Task: estimate the MACE-MPA-0 (machine-learned potential) result for Zn2TiGeO6 (R3).
Answer: shear modulus (Hill average) 42.83 GPa, Young's modulus (Hill average) 118.0 GPa, elastic constant C11 296.0 GPa, elastic constant C12 146.0 GPa, elastic constant C13 88.43 GPa and elastic constant C33 233.6 GPa